| crystal | case | functional | remark | energy to split into adsorbed clusters of 2 and 2 atoms [eV] |
|---|---|---|---|---|
| Fe_4 on single-layer WS2 | lowest-energy isomer identified, without surface reaction | HSE06+D3(BJ)//r2SCAN+rVV10 | the same calculation in r2SCAN+rVV10 missed its lab check; rests on an intact structure that is metastable against reacting with the surface | 1.76 |